Simulation summary

| Crystal | Symmetry | Theory | Remark | Heat of formation [eV atom⁻¹] |
|---|---|---|---|---|
| ScNiCu | Cmcm | DFT-LDA | doubtful: it includes the strain energy of another functional's geometry | -0.36 |